Computed values

compound, symmetry, system, functional, remark, surface energy σ [J/m²], observed
Zr3Ti2Si3, Pnma, (021)-oriented surface, r2SCAN meta-GGA, -, 1.90, -
SnGe4, I41/a, (132)-oriented surface, r²SCAN+rVV10, -, 1.19, -
ScTiNiSi2, Pmmn, "(012)-oriented surface, spin-unpolarized", r2SCAN meta-GGA, -, 1.86, -
Mg2Cd2OF6, Fd-3m, (111)-oriented surface, r²SCAN+rVV10, may be polar, 1.30, -
Sc2HfSiO4(AsO4)2, Imma, (011) surface, r2SCAN meta-GGA, -, 0.90, -
Nb5Ge3B, Pnma, (031) surface, r2SCAN meta-GGA, -, 1.78, -
SiC, Pbam, (031)-oriented surface, r2SCAN meta-GGA, -, 2.78, "SiC (hexagonal, P63mc): mean surface energy = 3 J/m²"
Ca3RuO, Pm-3m, (310)-oriented surface, r2SCAN meta-GGA, -, 0.90, -